DFT results

DFT (r2SCAN) run on Y2In3N5 (space group Cmc21) finished: total magnetic moment per atom = 0.0 μB/atom
DFT (r2SCAN) run on Ba3MoOSe4 (space group Cm) finished: formation energy = -1.7 eV per atom
DFT (r2SCAN) run on MgSc2TiS6 (space group R-3) finished: total magnetic moment per atom = 0.0 μB/atom
DFT (r2SCAN) run on Sr2RuO5 (space group C2) finished: maximum magnetic moment on an individual atom = 0.95 μ_B, magnetisation μ_0M = 0.00 T, ferromagnetic stabilization energy relative to the lowest competing magnetic order = -23 meV per magnetic atom
DFT (r2SCAN) run on SrLaAlTiO6 (space group R3) finished: total magnetic moment per atom = 0.0 μB/atom
r2SCAN+rVV10 run on Sc7Zr2S11 (space group C2/m) finished: total magnetic moment per atom = 0.0 μB/atom
DFT (r2SCAN) run on Ba2Co2O5 (space group I41/amd) finished: maximum magnetic moment on an individual atom = 1.44 μ_B, magnetisation μ_0M = 0.00 T, ferromagnetic stabilization energy relative to the lowest competing magnetic order = -154 meV per magnetic atom
DFT (r2SCAN) run on Ca3RuO5 (space group Cc) finished: calculated min. direct gap = 0.44 eV
DFT (r2SCAN) run on Sc2V2O7 (space group Fd-3m) finished: elastic shear modulus = 99 GPa, Young's modulus (Y) = 259 GPa
DFT (r2SCAN) run on C1b MnCoSb finished: mass density = 7.84 g cm⁻³, decomposition energy (negative if stable) = 48 meV atom⁻¹, energy of cohesion = 3.64 eV per atom, total DOS at the Fermi energy = 0.68 per eV per atom
DFT-PBEsol run on MnFeB2 (space group I41md) finished: formation energy = -0.5 eV per atom
r2SCAN+U+rVV10 run on W2MoO7 (space group P2/c) finished: total magnetic moment per atom = 0.0 μB/atom
DFT-PBEsol run on Fe6Al2C (111) surface (space group Fm-3m) finished: surface formation energy = 2.4 J m⁻²
r2SCAN+rVV10 run on GaSn2O3(BO3) (space group P-1) finished: mass density = 5.94 g cm⁻³, energy of cohesion = 5.39 eV per atom
r2SCAN+rVV10 run on LaYTe3 (space group C2/c), non-spin-polarized finished: formation energy = -1.7 eV per atom
DFT (r2SCAN) run on AlRhZrO5 (space group Pc) finished: formation energy = -2.7 eV per atom
DFT (r2SCAN) run on ScHgAl (space group P63/mmc) finished: V/N = 20 Å^3/atom
DFT (r2SCAN) run on Ni4Pd5Cu (space group P4/m) finished: formation energy = 0.0 eV per atom
DFT (r2SCAN) run on CaTi2CN2 (space group P-3m1) finished: formation energy = -1.4 eV per atom
DFT (r2SCAN) run on ZrF4 (space group P21/c) finished: total magnetic moment per atom = 0.0 μB/atom
r2SCANh run on Tl2HgO2 (space group C2/m) finished: total magnetic moment per atom = 0.0 μB/atom
DFT (r2SCAN) run on Zn2TiMoN4 (space group Pm) finished: V/N = 11 Å^3/atom
DFT (r2SCAN) run on spinel MgSc2Se4 (space group Fd-3m) finished: mass density = 4.10 g cm⁻³, decomposition energy (negative if stable) = -6 meV atom⁻¹, energy of cohesion = 4.67 eV per atom
DFT (r2SCAN) run on Sc2Ir (space group Fd-3m) finished: V/N = 19 Å^3/atom
HSEsol run on Li3IrH6 (space group P-31m) finished: formation energy = -0.6 eV per atom
DFT (r2SCAN) run on Pt3RhO5 (space group Pm) finished: maximum magnetic moment on an individual atom = 0.63 μ_B, magnetisation μ_0M = 0.00 T, modulus of the electron spin polarization P(E_F) = 0.00 %, ferromagnetic stabilization energy relative to the lowest competing magnetic order = -18 meV per magnetic atom
DFT (r2SCAN) run on Mg2CrAu (space group C2/m) finished: mass density = 6.96 g cm⁻³, decomposition energy (negative if stable) = 73 meV atom⁻¹, energy of cohesion = 2.89 eV per atom, total DOS at the Fermi energy = 0.32 per eV per atom
DFT (r2SCAN) run on La2TiAu4O2 (space group I4/mmm) finished: mass density = 10.14 g cm⁻³, decomposition energy (negative if stable) = 143 meV atom⁻¹, energy of cohesion = 5.19 eV per atom, total DOS at the Fermi energy = 0.35 per eV per atom
r2SCAN+rVV10 run on FeHfZrS5 (space group C2/m) finished: total magnetic moment per atom = 0.0 μB/atom
DFT (r2SCAN) run on BaSO4 (barium sulfate) (space group Cmcm), (010) surface plane finished: ionization potential = 7.0 eV
DFT (r2SCAN) run on Ge (germanium) (space group I41/a) finished: elastic shear modulus = 54 GPa, Young's modulus (Y) = 126 GPa [experiment: Ge (Fd-3m): shear modulus 52 GPa (300 K), Young's modulus 131.6 GPa (isotropic aggregate from single-crystal data)]
DFT (r2SCAN) run on OsTcTe4 (space group P21/c) finished: V/N = 23 Å^3/atom